Relaxed structures from a DFT study of the reaction F* + H* → HF(g) (recombinative desorption) at facing atoms of two dimer rows (Si-F and Ge-H) on otherwise clean Si(001)-2×1

They can include metastable forms and reference structures, such as a clean host or a free molecule. Learned potentials proposed many of the starting structures, and made any amorphous part.

A slab (FGeH33Si111), relaxed in r2SCAN+rVV10 with the first 64 atoms held:
146
Lattice="15.3748 0 0 0 15.3748 0 0 0 22.5" pbc="T T F"
H 1.922 0.789 6
H 5.766 0.789 6
H 9.609 0.789 6
H 13.453 0.789 6
H 1.922 3.055 6
H 5.766 3.055 6
H 9.609 3.055 6
H 13.453 3.055 6
H 1.922 4.633 6
H 5.766 4.633 6
H 9.609 4.633 6
H 13.453 4.633 6
H 1.922 6.899 6
H 5.766 6.899 6
H 9.609 6.899 6
H 13.453 6.899 6
H 1.922 8.476 6
H 5.766 8.476 6
H 9.609 8.476 6
H 13.453 8.476 6
H 1.922 10.742 6
H 5.766 10.742 6
H 9.609 10.742 6
H 13.453 10.742 6
H 1.922 12.32 6
H 5.766 12.32 6
H 9.609 12.32 6
H 13.453 12.32 6
H 1.922 14.586 6
H 5.766 14.586 6
H 9.609 14.586 6
H 13.453 14.586 6
Si 1.922 1.922 6.968
Si 5.766 1.922 6.968
Si 9.609 1.922 6.968
Si 13.453 1.922 6.968
Si 1.922 5.766 6.968
Si 5.766 5.766 6.968
Si 9.609 5.766 6.968
Si 13.453 5.766 6.968
Si 1.922 9.609 6.968
Si 5.766 9.609 6.968
Si 9.609 9.609 6.968
Si 13.453 9.609 6.968
Si 1.922 13.453 6.968
Si 5.766 13.453 6.968
Si 9.609 13.453 6.968
Si 13.453 13.453 6.968
Si 0 1.922 8.327
Si 3.844 1.922 8.327
Si 7.687 1.922 8.327
Si 11.531 1.922 8.327
Si 0 5.766 8.327
Si 3.844 5.766 8.327
Si 7.687 5.766 8.327
Si 11.531 5.766 8.327
Si 0 9.609 8.327
Si 3.844 9.609 8.327
Si 7.687 9.609 8.327
Si 11.531 9.609 8.327
Si 0 13.453 8.327
Si 3.844 13.453 8.327
Si 7.687 13.453 8.327
Si 11.531 13.453 8.327
Si 3.914 0 9.68
Si 7.674 0 9.678
Si 11.591 0 9.68
Si 15.356 0 9.691
Si 3.866 3.848 9.693
Si 7.64 3.842 9.679
Si 11.537 3.841 9.683
Si 15.308 3.845 9.688
Si 3.916 7.687 9.68
Si 7.682 7.687 9.685
Si 11.585 7.687 9.679
Si 15.343 7.687 9.682
Si 3.865 11.527 9.692
Si 7.639 11.533 9.679
Si 11.537 11.533 9.683
Si 15.307 11.53 9.687
Si 1.961 0 10.938
Si 9.636 0 10.936
Si 1.947 7.688 10.919
Si 1.888 3.847 10.954
Si 9.583 3.854 10.958
Si 9.644 7.687 10.953
Si 1.888 11.528 10.954
Si 9.582 11.52 10.958
Si 5.8 0 11.136
Si 13.475 0 11.143
Si 5.755 3.839 11.132
Si 13.413 3.836 11.135
Si 5.801 7.687 11.137
Si 13.468 7.688 11.139
Si 5.755 11.535 11.132
Si 13.412 11.539 11.134
Si 1.927 1.92 12.28
Si 9.608 1.917 12.261
Si 1.923 5.792 12.271
Si 9.601 5.77 12.283
Si 1.923 9.583 12.271
Si 9.6 9.603 12.284
Si 1.927 13.455 12.279
Si 9.608 13.458 12.26
Si 5.788 1.92 12.543
Si 5.842 5.757 12.534
Si 13.399 5.757 12.535
Si 5.842 9.617 12.533
Si 13.399 9.619 12.534
Si 5.788 13.455 12.543
Si 13.428 1.92 12.553
Si 13.428 13.455 12.553
Si 3.799 5.767 13.738
Si 3.799 9.61 13.739
Si 3.765 1.796 13.805
Si 11.403 1.819 13.809
Si 0.091 2.011 13.796
Si 7.804 2.029 13.807
Si 0.054 5.636 13.773
Si 7.841 5.729 13.822
Si 11.403 5.896 13.829
Si 11.403 9.479 13.829
Si 7.841 9.645 13.822
Si 0.054 9.738 13.772
Si 7.804 13.344 13.806
Si 0.091 13.362 13.796
Si 3.764 13.581 13.804
Si 11.402 13.557 13.808
Si 1.001 -0.001 14.545
Si 8.677 -0.001 14.541
Si 2.847 3.795 14.53
Si 10.521 3.86 14.527
Si 10.521 11.515 14.528
Si 2.847 11.582 14.53
Si 0.75 7.687 14.568
Ge 3.138 7.688 15.007
Si 8.473 7.686 14.998
Si 0.622 3.837 15.238
Si 8.304 3.86 15.233
Si 0.622 11.537 15.237
Si 8.304 11.514 15.233
Si 3.231 0.001 15.275
Si 10.899 0 15.268
Si 10.897 7.688 15.309
F 7.761 7.686 16.45
H 3.508 7.688 16.49

A slab (FGeH33Si111), relaxed in r2SCAN+rVV10 with the first 64 atoms held:
146
Lattice="15.3748 0 0 0 15.3748 0 0 0 22.5" pbc="T T F"
H 1.922 0.789 6
H 5.766 0.789 6
H 9.609 0.789 6
H 13.453 0.789 6
H 1.922 3.055 6
H 5.766 3.055 6
H 9.609 3.055 6
H 13.453 3.055 6
H 1.922 4.633 6
H 5.766 4.633 6
H 9.609 4.633 6
H 13.453 4.633 6
H 1.922 6.899 6
H 5.766 6.899 6
H 9.609 6.899 6
H 13.453 6.899 6
H 1.922 8.476 6
H 5.766 8.476 6
H 9.609 8.476 6
H 13.453 8.476 6
H 1.922 10.742 6
H 5.766 10.742 6
H 9.609 10.742 6
H 13.453 10.742 6
H 1.922 12.32 6
H 5.766 12.32 6
H 9.609 12.32 6
H 13.453 12.32 6
H 1.922 14.586 6
H 5.766 14.586 6
H 9.609 14.586 6
H 13.453 14.586 6
Si 1.922 1.922 6.968
Si 5.766 1.922 6.968
Si 9.609 1.922 6.968
Si 13.453 1.922 6.968
Si 1.922 5.766 6.968
Si 5.766 5.766 6.968
Si 9.609 5.766 6.968
Si 13.453 5.766 6.968
Si 1.922 9.609 6.968
Si 5.766 9.609 6.968
Si 9.609 9.609 6.968
Si 13.453 9.609 6.968
Si 1.922 13.453 6.968
Si 5.766 13.453 6.968
Si 9.609 13.453 6.968
Si 13.453 13.453 6.968
Si 0 1.922 8.327
Si 3.844 1.922 8.327
Si 7.687 1.922 8.327
Si 11.531 1.922 8.327
Si 0 5.766 8.327
Si 3.844 5.766 8.327
Si 7.687 5.766 8.327
Si 11.531 5.766 8.327
Si 0 9.609 8.327
Si 3.844 9.609 8.327
Si 7.687 9.609 8.327
Si 11.531 9.609 8.327
Si 0 13.453 8.327
Si 3.844 13.453 8.327
Si 7.687 13.453 8.327
Si 11.531 13.453 8.327
Si 3.858 0 9.678
Si 7.618 0 9.679
Si 11.552 0 9.69
Si 15.317 0 9.679
Si 3.888 3.842 9.679
Si 7.664 3.848 9.693
Si 11.597 3.847 9.689
Si 15.369 3.841 9.682
Si 3.847 7.687 9.684
Si 7.613 7.688 9.68
Si 11.565 7.687 9.682
Si 15.325 7.687 9.68
Si 3.888 11.533 9.679
Si 7.664 11.526 9.693
Si 11.597 11.528 9.689
Si 15.369 11.534 9.682
Si 1.896 0 10.935
Si 9.572 0 10.935
Si 9.585 7.687 10.915
Si 9.64 3.849 10.957
Si 1.946 3.856 10.961
Si 1.891 7.687 10.959
Si 1.946 11.519 10.961
Si 9.64 11.525 10.958
Si 5.734 0 11.135
Si 13.434 0 11.142
Si 5.773 3.839 11.128
Si 13.494 3.834 11.133
Si 5.726 7.688 11.137
Si 13.442 7.687 11.138
Si 5.773 11.536 11.128
Si 13.494 11.54 11.133
Si 1.922 1.916 12.26
Si 9.604 1.92 12.278
Si 1.936 5.768 12.29
Si 9.615 5.801 12.28
Si 1.936 9.606 12.289
Si 9.616 9.572 12.281
Si 1.922 13.458 12.261
Si 9.605 13.455 12.277
Si 5.744 1.921 12.541
Si 5.685 5.755 12.529
Si 13.519 5.754 12.53
Si 5.684 9.621 12.529
Si 13.519 9.621 12.531
Si 5.744 13.454 12.54
Si 13.483 1.918 12.553
Si 13.483 13.456 12.552
Si 7.72 5.782 13.744
Si 7.72 9.593 13.743
Si 0.132 1.815 13.812
Si 7.768 1.8 13.802
Si 3.729 2.028 13.803
Si 11.442 2.01 13.791
Si 11.494 5.643 13.771
Si 3.694 5.712 13.823
Si 0.132 5.897 13.832
Si 0.132 9.476 13.832
Si 3.693 9.664 13.822
Si 11.495 9.735 13.772
Si 3.729 13.347 13.803
Si 11.443 13.368 13.791
Si 0.132 13.557 13.813
Si 7.768 13.574 13.801
Si 2.86 0 14.537
Si 10.526 0.002 14.542
Si 8.686 3.808 14.523
Si 1.011 3.859 14.525
Si 1.011 11.514 14.524
Si 8.687 11.566 14.523
Si 10.779 7.689 14.556
Si 8.422 7.687 14.924
Ge 3.087 7.688 15.052
Si 10.911 3.841 15.221
Si 3.229 3.852 15.231
Si 3.228 11.523 15.231
Si 10.912 11.537 15.222
Si 0.64 -0.001 15.273
Si 8.296 0 15.271
Si 0.602 7.687 15.341
H 3.768 7.689 16.433
F 8.041 7.687 16.482

A slab (GeH32Si111), relaxed in r2SCAN+rVV10 with the first 64 atoms held:
144
Lattice="15.3748 0 0 0 15.3748 0 0 0 22.5" pbc="T T F"
H 1.922 0.789 6
H 5.766 0.789 6
H 9.609 0.789 6
H 13.453 0.789 6
H 1.922 3.055 6
H 5.766 3.055 6
H 9.609 3.055 6
H 13.453 3.055 6
H 1.922 4.633 6
H 5.766 4.633 6
H 9.609 4.633 6
H 13.453 4.633 6
H 1.922 6.899 6
H 5.766 6.899 6
H 9.609 6.899 6
H 13.453 6.899 6
H 1.922 8.476 6
H 5.766 8.476 6
H 9.609 8.476 6
H 13.453 8.476 6
H 1.922 10.742 6
H 5.766 10.742 6
H 9.609 10.742 6
H 13.453 10.742 6
H 1.922 12.32 6
H 5.766 12.32 6
H 9.609 12.32 6
H 13.453 12.32 6
H 1.922 14.586 6
H 5.766 14.586 6
H 9.609 14.586 6
H 13.453 14.586 6
Si 1.922 1.922 6.968
Si 5.766 1.922 6.968
Si 9.609 1.922 6.968
Si 13.453 1.922 6.968
Si 1.922 5.766 6.968
Si 5.766 5.766 6.968
Si 9.609 5.766 6.968
Si 13.453 5.766 6.968
Si 1.922 9.609 6.968
Si 5.766 9.609 6.968
Si 9.609 9.609 6.968
Si 13.453 9.609 6.968
Si 1.922 13.453 6.968
Si 5.766 13.453 6.968
Si 9.609 13.453 6.968
Si 13.453 13.453 6.968
Si 0 1.922 8.327
Si 3.844 1.922 8.327
Si 7.687 1.922 8.327
Si 11.531 1.922 8.327
Si 0 5.766 8.327
Si 3.844 5.766 8.327
Si 7.687 5.766 8.327
Si 11.531 5.766 8.327
Si 0 9.609 8.327
Si 3.844 9.609 8.327
Si 7.687 9.609 8.327
Si 11.531 9.609 8.327
Si 0 13.453 8.327
Si 3.844 13.453 8.327
Si 7.687 13.453 8.327
Si 11.531 13.453 8.327
Si 3.86 0 9.689
Si 7.626 0 9.682
Si 11.547 0 9.689
Si 15.312 0 9.681
Si 3.895 3.844 9.685
Si 7.661 3.841 9.683
Si 11.583 3.842 9.68
Si 15.355 3.841 9.682
Si 3.878 7.687 9.681
Si 7.641 7.687 9.688
Si 11.552 7.687 9.685
Si 15.326 7.687 9.684
Si 3.895 11.531 9.686
Si 7.661 11.533 9.683
Si 11.583 11.533 9.68
Si 15.355 11.534 9.682
Si 1.888 0 10.944
Si 9.577 0 10.946
Si 9.627 3.841 10.939
Si 1.913 7.687 10.937
Si 9.627 11.534 10.94
Si 1.938 3.843 10.952
Si 9.595 7.687 10.957
Si 1.938 11.531 10.952
Si 5.743 0 11.144
Si 13.43 0 11.142
Si 5.784 3.841 11.141
Si 13.475 3.834 11.128
Si 5.757 7.687 11.144
Si 13.437 7.687 11.134
Si 5.784 11.533 11.141
Si 13.475 11.54 11.128
Si 1.925 1.917 12.277
Si 9.615 1.923 12.27
Si 1.989 5.772 12.269
Si 9.646 5.758 12.269
Si 1.989 9.602 12.269
Si 9.646 9.617 12.269
Si 1.925 13.457 12.278
Si 9.616 13.452 12.271
Si 5.734 5.759 12.55
Si 13.434 5.755 12.527
Si 13.434 9.619 12.527
Si 5.774 1.92 12.554
Si 13.459 1.922 12.551
Si 5.734 9.615 12.55
Si 5.775 13.454 12.553
Si 13.459 13.453 12.55
Si 0.108 1.807 13.816
Si 7.803 1.804 13.814
Si 3.748 2.017 13.806
Si 11.434 2.025 13.804
Si 11.426 5.656 13.804
Si 0.092 5.769 13.764
Si 3.727 5.762 13.837
Si 7.783 5.775 13.76
Si 0.091 9.604 13.764
Si 3.727 9.613 13.837
Si 7.783 9.598 13.76
Si 11.425 9.718 13.803
Si 3.748 13.359 13.807
Si 11.435 13.351 13.804
Si 0.107 13.567 13.816
Si 7.802 13.569 13.814
Si 2.853 0 14.546
Si 10.551 0 14.536
Si 1.075 3.802 14.531
Si 8.739 3.8 14.546
Si 1.071 11.572 14.532
Si 8.738 11.573 14.545
Si 1.164 7.687 14.551
Si 10.846 7.687 14.819
Si 8.542 7.687 14.869
Si 3.277 3.867 15.218
Si 3.275 11.508 15.215
Si 0.625 -0.001 15.272
Si 8.329 -0.001 15.271
Si 10.955 3.835 15.272
Ge 3.409 7.687 15.347
Si 10.955 11.54 15.269

A slab (FGeH35Si111), relaxed in r2SCAN+rVV10 with the first 64 atoms held:
148
Lattice="15.3748 0 0 0 15.3748 0 0 0 22.5" pbc="T T F"
H 1.922 0.789 6
H 5.766 0.789 6
H 9.609 0.789 6
H 13.453 0.789 6
H 1.922 3.055 6
H 5.766 3.055 6
H 9.609 3.055 6
H 13.453 3.055 6
H 1.922 4.633 6
H 5.766 4.633 6
H 9.609 4.633 6
H 13.453 4.633 6
H 1.922 6.899 6
H 5.766 6.899 6
H 9.609 6.899 6
H 13.453 6.899 6
H 1.922 8.476 6
H 5.766 8.476 6
H 9.609 8.476 6
H 13.453 8.476 6
H 1.922 10.742 6
H 5.766 10.742 6
H 9.609 10.742 6
H 13.453 10.742 6
H 1.922 12.32 6
H 5.766 12.32 6
H 9.609 12.32 6
H 13.453 12.32 6
H 1.922 14.586 6
H 5.766 14.586 6
H 9.609 14.586 6
H 13.453 14.586 6
Si 1.922 1.922 6.968
Si 5.766 1.922 6.968
Si 9.609 1.922 6.968
Si 13.453 1.922 6.968
Si 1.922 5.766 6.968
Si 5.766 5.766 6.968
Si 9.609 5.766 6.968
Si 13.453 5.766 6.968
Si 1.922 9.609 6.968
Si 5.766 9.609 6.968
Si 9.609 9.609 6.968
Si 13.453 9.609 6.968
Si 1.922 13.453 6.968
Si 5.766 13.453 6.968
Si 9.609 13.453 6.968
Si 13.453 13.453 6.968
Si 0 1.922 8.327
Si 3.844 1.922 8.327
Si 7.687 1.922 8.327
Si 11.531 1.922 8.327
Si 0 5.766 8.327
Si 3.844 5.766 8.327
Si 7.687 5.766 8.327
Si 11.531 5.766 8.327
Si 0 9.609 8.327
Si 3.844 9.609 8.327
Si 7.687 9.609 8.327
Si 11.531 9.609 8.327
Si 0 13.453 8.327
Si 3.844 13.453 8.327
Si 7.687 13.453 8.327
Si 11.531 13.453 8.327
Si 3.858 0 9.688
Si 7.623 0 9.681
Si 11.546 0 9.69
Si 15.31 0 9.681
Si 3.895 3.842 9.684
Si 7.67 3.842 9.686
Si 11.583 3.843 9.686
Si 15.356 3.842 9.685
Si 3.871 7.687 9.678
Si 7.63 7.687 9.679
Si 11.562 7.687 9.678
Si 15.322 7.687 9.679
Si 3.895 11.532 9.684
Si 7.67 11.533 9.686
Si 11.583 11.532 9.686
Si 15.356 11.533 9.685
Si 1.887 0 10.942
Si 9.573 0 10.945
Si 1.906 7.687 10.93
Si 9.593 7.688 10.924
Si 1.942 3.847 10.955
Si 9.63 3.851 10.959
Si 1.942 11.527 10.955
Si 9.631 11.524 10.959
Si 5.739 0 11.144
Si 13.428 0 11.146
Si 5.787 3.836 11.131
Si 13.476 3.836 11.135
Si 5.747 7.687 11.137
Si 13.44 7.687 11.137
Si 5.787 11.538 11.132
Si 13.476 11.538 11.135
Si 1.922 1.919 12.276
Si 9.609 1.92 12.278
Si 1.957 5.776 12.263
Si 9.648 5.786 12.264
Si 1.958 9.597 12.262
Si 9.648 9.59 12.264
Si 1.922 13.456 12.276
Si 9.61 13.455 12.28
Si 5.746 5.754 12.532
Si 13.444 5.756 12.534
Si 5.746 9.62 12.532
Si 13.444 9.618 12.535
Si 5.77 1.921 12.553
Si 13.461 1.92 12.556
Si 5.77 13.453 12.553
Si 13.462 13.454 12.556
Si 7.788 5.797 13.749
Si 7.788 9.578 13.749
Si 0.112 1.799 13.821
Si 7.793 1.806 13.82
Si 3.743 2.017 13.806
Si 11.431 2.02 13.808
Si 3.728 5.683 13.795
Si 11.424 5.713 13.797
Si 0.111 5.8 13.756
Si 0.111 9.572 13.755
Si 3.727 9.691 13.794
Si 11.424 9.664 13.797
Si 3.743 13.356 13.807
Si 11.433 13.355 13.809
Si 0.111 13.572 13.821
Si 7.793 13.569 13.821
Si 2.852 -0.001 14.546
Si 10.538 0 14.548
Si 1.043 3.808 14.537
Si 8.729 3.811 14.533
Si 1.043 11.565 14.534
Si 8.729 11.564 14.534
Si 0.767 7.686 15.011
Ge 3.209 7.686 15.009
Si 8.495 7.688 14.978
Si 10.9 7.688 14.975
Si 3.255 3.848 15.239
Si 10.939 3.862 15.226
Si 3.254 11.525 15.239
Si 10.94 11.513 15.227
Si 8.313 0 15.279
Si 0.63 15.373 15.292
H 0.182 7.686 16.382
H 11.374 7.689 16.391
H 3.722 7.687 16.455
F 7.897 7.687 16.472

A slab (FGeH33Si111), relaxed in r2SCAN+rVV10 with the first 64 atoms held:
146
Lattice="15.3748 0 0 0 15.3748 0 0 0 22.5" pbc="T T F"
H 1.922 0.789 6
H 5.766 0.789 6
H 9.609 0.789 6
H 13.453 0.789 6
H 1.922 3.055 6
H 5.766 3.055 6
H 9.609 3.055 6
H 13.453 3.055 6
H 1.922 4.633 6
H 5.766 4.633 6
H 9.609 4.633 6
H 13.453 4.633 6
H 1.922 6.899 6
H 5.766 6.899 6
H 9.609 6.899 6
H 13.453 6.899 6
H 1.922 8.476 6
H 5.766 8.476 6
H 9.609 8.476 6
H 13.453 8.476 6
H 1.922 10.742 6
H 5.766 10.742 6
H 9.609 10.742 6
H 13.453 10.742 6
H 1.922 12.32 6
H 5.766 12.32 6
H 9.609 12.32 6
H 13.453 12.32 6
H 1.922 14.586 6
H 5.766 14.586 6
H 9.609 14.586 6
H 13.453 14.586 6
Si 1.922 1.922 6.968
Si 5.766 1.922 6.968
Si 9.609 1.922 6.968
Si 13.453 1.922 6.968
Si 1.922 5.766 6.968
Si 5.766 5.766 6.968
Si 9.609 5.766 6.968
Si 13.453 5.766 6.968
Si 1.922 9.609 6.968
Si 5.766 9.609 6.968
Si 9.609 9.609 6.968
Si 13.453 9.609 6.968
Si 1.922 13.453 6.968
Si 5.766 13.453 6.968
Si 9.609 13.453 6.968
Si 13.453 13.453 6.968
Si 0 1.922 8.327
Si 3.844 1.922 8.327
Si 7.687 1.922 8.327
Si 11.531 1.922 8.327
Si 0 5.766 8.327
Si 3.844 5.766 8.327
Si 7.687 5.766 8.327
Si 11.531 5.766 8.327
Si 0 9.609 8.327
Si 3.844 9.609 8.327
Si 7.687 9.609 8.327
Si 11.531 9.609 8.327
Si 0 13.453 8.327
Si 3.844 13.453 8.327
Si 7.687 13.453 8.327
Si 11.531 13.453 8.327
Si 3.861 0 9.687
Si 7.623 0 9.681
Si 11.545 0 9.689
Si 15.311 0 9.68
Si 3.895 3.842 9.683
Si 7.67 3.842 9.685
Si 11.581 3.843 9.686
Si 15.358 3.842 9.685
Si 3.869 7.687 9.682
Si 7.634 7.687 9.683
Si 11.559 7.687 9.678
Si 15.323 7.687 9.681
Si 3.895 11.532 9.683
Si 7.67 11.533 9.684
Si 11.58 11.531 9.686
Si 15.358 11.533 9.685
Si 1.889 0 10.939
Si 9.573 0 10.944
Si 1.904 7.688 10.94
Si 9.597 7.687 10.935
Si 1.943 3.847 10.956
Si 9.628 3.848 10.961
Si 1.943 11.528 10.956
Si 9.628 11.527 10.961
Si 5.741 0 11.143
Si 13.428 0 11.141
Si 5.787 3.834 11.128
Si 13.476 3.833 11.131
Si 5.748 7.687 11.139
Si 13.438 7.687 11.133
Si 5.787 11.541 11.128
Si 13.476 11.541 11.131
Si 1.925 1.917 12.272
Si 9.608 1.918 12.278
Si 1.962 5.775 12.272
Si 9.645 5.783 12.275
Si 1.962 9.6 12.272
Si 9.645 9.591 12.273
Si 1.925 13.459 12.272
Si 9.608 13.457 12.279
Si 5.749 5.749 12.529
Si 13.442 5.755 12.526
Si 5.749 9.625 12.529
Si 13.442 9.619 12.527
Si 5.772 1.92 12.552
Si 13.46 1.918 12.552
Si 5.772 13.455 12.552
Si 13.461 13.456 12.551
Si 0.112 1.801 13.813
Si 7.794 1.801 13.821
Si 3.744 2.017 13.804
Si 11.433 2.016 13.803
Si 3.738 5.676 13.797
Si 11.434 5.693 13.797
Si 0.097 5.796 13.759
Si 7.784 5.791 13.754
Si 0.097 9.576 13.76
Si 7.784 9.584 13.753
Si 3.738 9.699 13.797
Si 11.434 9.681 13.797
Si 3.745 13.358 13.803
Si 11.433 13.359 13.804
Si 0.112 13.571 13.812
Si 7.793 13.573 13.822
Si 2.856 0 14.546
Si 10.54 0 14.546
Si 1.04 3.809 14.534
Si 8.73 3.805 14.528
Si 1.04 11.563 14.533
Si 8.729 11.569 14.529
Si 10.873 7.687 14.889
Si 0.793 7.686 14.956
Ge 3.237 7.687 15.005
Si 8.495 7.687 14.966
Si 3.253 3.845 15.238
Si 10.94 3.849 15.232
Si 3.253 11.531 15.237
Si 10.94 11.525 15.231
Si 0.631 -0.001 15.279
Si 8.316 0 15.286
H 3.729 7.687 16.459
F 7.91 7.687 16.465
